## In₆GaB₃P₄As₆ (C2)
MACE-MPA-0 (machine-learned potential) results
G_H: 25.76 GPa
Young's modulus E in the Hill approximation: 68.67 GPa
largest normal-mode wavenumber at the simulation cell's Brillouin-zone center: 416.3 cm^-1
excess enthalpy over a mechanical mixture of Imm2 In₃Ga₂P₂As₃ and Imm2 In₃B₂P₂As₃: 19.20 meV atom⁻¹
Poisson's ratio (Hill): 0.333
Vickers hardness (empirical model): 3.890 GPa

## Sb4S3SeTe2 (R3m)
rVV10 results
G_H: 21.42 GPa
Young's modulus E in the Hill approximation: 54.26 GPa
single-crystal elastic constant C11: 81.60 GPa
single-crystal elastic constant C12: 29.52 GPa

## MnCo₃Al₄ (P4/mmm)
PET-OMat-S (machine-learned potential) results
G_H: 92.93 GPa
Young's modulus E in the Hill approximation: 234.0 GPa
single-crystal elastic constant C11: 274.6 GPa
single-crystal elastic constant C12: 110.0 GPa
single-crystal elastic constant C13: 130.5 GPa
single-crystal elastic constant C33: 185.6 GPa

## CoNiAs (Pnma)
MACE-MPA-0 (machine-learned potential) results
G_H: 34.80 GPa
Young's modulus E in the Hill approximation: 98.11 GPa
Poisson's ratio (Hill): 0.410
polycrystalline longitudinal sound velocity: 5.133 km/s
isotropic aggregate V_S: 2.007 km/s
Debye temperature derived from elastic moduli: 293.1 K

## Cs₃AgO (P6₃/mmc)
PBEsol results
G_H: 3.98 GPa
Young's modulus E in the Hill approximation: 10.24 GPa
single-crystal elastic constant C11: 15.15 GPa
single-crystal elastic constant C12: 4.40 GPa
single-crystal elastic constant C13: 1.73 GPa
single-crystal elastic constant C33: 26.45 GPa

## LaAuO3 (P21/m)
SevenNet-l3i5 (machine-learned potential) results
G_H: 29.16 GPa
Young's modulus E in the Hill approximation: 79.11 GPa
Poisson's ratio (Hill): 0.356
polycrystalline longitudinal sound velocity: 4.082 km/s
isotropic aggregate V_S: 1.929 km/s
Debye temperature derived from elastic moduli: 255.0 K

## PbSn3Te4 (Cmmm)
SG4 results
G_H: 28.98 GPa
Young's modulus E in the Hill approximation: 72.33 GPa
Poisson's ratio (Hill): 0.248
polycrystalline longitudinal sound velocity: 3.481 km/s
isotropic aggregate V_S: 2.015 km/s
Debye temperature derived from elastic moduli: 211.5 K

## BaCa2Mg2In2 (R-3m)
MACE-MPA-0 (machine-learned potential) results
G_H: 17.41 GPa
Young's modulus E in the Hill approximation: 42.44 GPa
single-crystal elastic constant C11: 53.89 GPa
single-crystal elastic constant C12: 13.34 GPa
single-crystal elastic constant C13: 15.33 GPa
single-crystal elastic constant C33: 34.76 GPa

## BaAl4O7 (P63/m)
HISS results
G_H: 99.15 GPa
Young's modulus E in the Hill approximation: 250.4 GPa
single-crystal elastic constant C11: 310.9 GPa
single-crystal elastic constant C12: 134.5 GPa
single-crystal elastic constant C13: 82.51 GPa
single-crystal elastic constant C33: 361.5 GPa

## Hf₂NiSi₂ (P4/mbm)
PET-OMat-S (machine-learned potential) results
G_H: 86.26 GPa
Young's modulus E in the Hill approximation: 218.5 GPa
single-crystal elastic constant C11: 232.3 GPa
single-crystal elastic constant C12: 101.7 GPa
single-crystal elastic constant C13: 126.9 GPa
single-crystal elastic constant C33: 229.0 GPa

## Pb₂CdSe₂Te (Immm)
MACE-MPA-0 (machine-learned potential) results
G_H: 13.79 GPa
Young's modulus E in the Hill approximation: 37.40 GPa
Poisson's ratio (Hill): 0.356
polycrystalline longitudinal sound velocity: 2.852 km/s
isotropic aggregate V_S: 1.349 km/s
Debye temperature derived from elastic moduli: 146.0 K

## La₄CoTe₂ (I4/mmm)
PET-OMat-S (machine-learned potential) results
G_H: 13.30 GPa
Young's modulus E in the Hill approximation: 36.22 GPa
single-crystal elastic constant C11: 60.50 GPa
single-crystal elastic constant C12: 28.81 GPa
single-crystal elastic constant C13: 32.62 GPa
single-crystal elastic constant C33: 90.49 GPa